First-principles data

Crystal  Symmetry  Method  Result
TiFeBe4 intermetallic  P-6m2  DFT-r2SCAN  average volume per atom 10.3 Å³/atom
gold vanadium chloride AuVCl6  P-1  r2SCAN+U+rVV10  theoretical band gap 0.71 eV
copper arsenide Cu3As2  P-42_1m  r2SCAN+rVV10  ρ_calc 6.90 g/cm^3; cohesive energy (E_coh) 3.67 eV per atom; DOS at the Fermi level 0.406 per eV per atom
magnesium hexafluorosilicate  R-3  DD-r2SCANH  theoretical band gap 14.99 eV
MgCuZn3  P31  DFT-r2SCAN  theoretical band gap 0.00 eV
ScBe4C2N  R3m  DFT-r2SCAN  ρ_calc 3.11 g/cm^3; energy relative to competing phases 53 meV/atom; cohesive energy (E_coh) 5.61 eV per atom
Mn3CuPo4  P-42m  DFT-r2SCAN  bulk modulus B 15 GPa
Ca3TbAlTi3O12 (12-2)  Pc  DFT-r2SCAN  surface energy 1.40 J m⁻²